DFT results

With r2SCAN+rVV10, we obtain for monolayer Bi$_2$Se$_3$ in contact with Os (0001) (remark: the sheet didn't stay whole) an ideal work of separation (unrelaxed) of 3.675 J/m2, a height of the monolayer above the substrate surface of 2.175 angstrom, a contact work function of 5.486 eV and a ΔE$_{vac}$ on adding the sheet of -0.274 eV.
Calculations on monolayer WSi$_2$N$_4$ in contact with 1T-TaSe$_2$ with r2SCAN+rVV10 yield an ideal work of separation (unrelaxed) of 0.307 J/m2, a height of the monolayer above the substrate surface of 3.347 angstrom and a contact work function of 4.824 eV.
With r2SCAN+rVV10, we obtain for monolayer HfS$_2$ in contact with TiC (100) an ideal work of separation (unrelaxed) of 0.548 J/m2, a height of the monolayer above the substrate surface of 2.849 angstrom, a contact work function of 4.658 eV and a ΔE$_{vac}$ on adding the sheet of 0.432 eV.
With r2SCAN+rVV10, we obtain for monolayer PtS2 on ZrSiTe an ideal work of separation (unrelaxed) of 0.276 J/m2, a height of the monolayer above the substrate surface of 3.411 angstrom, a contact work function of 4.889 eV and a ΔE$_{vac}$ on adding the sheet of 0.247 eV.